EAM (force field) run on purple plague (AuAl2), under biaxial strain of -1.5% in the (111) plane, other dimensions fixed finished: energy relative to the unstrained structure = 3.008 meV/atom, ⟨σ∥⟩ (tension positive) = -1.684 GPa
MACE-MPA-0 (machine-learned potential) run on MgY3N (Pm-3m, no. 221) finished: polycrystalline P-wave velocity = 5.404 km s⁻¹, speed of sound (shear waves, polycrystal) = 3.112 km s⁻¹, Debye temperature (elastic) = 360.6 K
r2SCAN+SOC run on BaY (P63/mmc) finished: DOS near EF (about ±0.2 eV) = 1.634 states/eV per atom
PBEsol run on KLi2VO4 (I-42m, no. 121), at a pressure of 2.5 GPa finished: volume per atom = 12 Å³/atom
r2SCAN run on MgPb3Se3Te (R3m, no. 160) finished: E_f = -0.7 eV per atom
PBEsol run on Ta5Fe (P4/mmm, no. 123), (100) biaxial strain, ε = +2.4% (remark: without LO-TO splitting) finished: highest phonon wavenumber at q = 0 (without LO–TO splitting) = 220 1/cm
PBEsol run on Cu3VSSe3 (R3m) finished: conduction-band effective mass = 1.50 mₑ
PBEsol+DMFT run on VPt (P4/mmm, no. 123) finished: highest long-lived on-site d-electron moment in the paramagnetic (PM) phase = 0.356 μB, instantaneous d-shell moment (maximum over sites) = 1.943 μB, ratio of the quasiparticle effective mass to the band mass = 1.400